DFT results

| Compound | Space group | Theory | Remark | Result |
|---|---|---|---|---|
| PdAu5Cu4 | Cmmm, No. 65 | HSEsol | - | density of electronic states g(E) within roughly 0.2 eV on either side of the Fermi level 0.199 states/eV per atom |
| VTe2 (vanadium ditelluride) | P63mc, No. 186 | r²SCAN+rVV10 | - | density of electronic states g(E) within roughly 0.2 eV on either side of the Fermi level 0.694 states/eV per atom; spin polarization P close to the Fermi level 74.64 %; maximum spin magnetic moment on a single atom 1.594 μ_B |
| TiVCr2N4 | Pmmm | PBEsol+SOC | doubtful | density of electronic states g(E) within roughly 0.2 eV on either side of the Fermi level 0.493 states/eV per atom; maximum spin magnetic moment on a single atom 2.390 μ_B; largest single-atom μ_orb (magnitude) 0.024 μ_B |
| Fe2TlSe2 | I4/mmm, No. 139 | WC | - | density of electronic states g(E) within roughly 0.2 eV on either side of the Fermi level 0.595 states/eV per atom; spin polarization P close to the Fermi level 19.78 %; maximum spin magnetic moment on a single atom 2.513 μ_B; magnetocrystalline anisotropy energy E_MCA (positive favors an easy axis) -0.130 meV/atom; MCA energy density (+ easy axis, − easy plane) -1.061 MJ/m³; orbital magnetic moment of the most magnetic element 0.095 μ_B |